Calculated properties

We ran r2SCAN+rVV10 on a random substitutional alloy of ZrₓMo₁₋ₓS₂ (x = 0.619) (space group P3̄m1) and found that its formation energy is -1.34 eV/atom. We ran r2SCAN with HSE06 band edges on La substituting for Ba (LaBa) in BaTeO₃ (barium tellurite) (space group P2₁/m) (defect formation energy minimized over growth conditions) and found that its formation energy with Fermi level in mid gap is 0.02 eV.